Computed values

When a S$_{O}$ center in beta-Ga$_2$O$_3$ [C2/m] (charge +3, spin 1/2, on the O site with 3 Ga at a mean 1.91 Å, about C1 symmetry, nucleus: Ga with 5 O at 1.89 to 2.03 Å and 1 S at 2.51 Å, 2.51 Å from the atom with the most spin) is calculated with DD-PBE0 on HSE06 geometries (remark: this charge is never the stable one; the sign means little, as η is near 1), the nuclear quadrupole coupling constant (NQCC) of gallium-69 is -10.8 MHz. When Fe on Ga's site next to P on N's site in wurtzite GaN [P63mc] (charge +1, spin 2, about C3v symmetry, nucleus: Ga with 4 N at 1.94 to 1.99 Å, 4.76 Å from the atom with the most spin) is calculated with r²SCAN on HSE06 geometries (remark: may be spin-contaminated), the nuclear quadrupole coupling constant (NQCC) of gallium-69 is 11.3 MHz and the spin density integrated over the atom's Voronoi cell is 0.002 electrons.